We ran r2SCAN meta-GGA on a near-interface C_Si defect in Al$_2$O$_3$/4H-SiC(0001) (5.9 Å inside 4H-SiC from interface 1, where its Si face (0001) meets Al$_2$O$_3$, site bonded to 4 C) (remark: one site in one model; shallow levels aren't counted) and found that its stable charge across the gap of 4H-SiC is 0.00 e.
We ran HSE06 hybrid DFT on Si-site C near the boundary between SiO$_2$ and polar-face 4H-SiC (distance from interface 2 3.8 Å, within 4H-SiC, (000-1) C-face in contact with SiO$_2$) (remark: one site in one model; shallow levels aren't counted) and found that its stable charge across the gap of 4H-SiC is 0.00 e.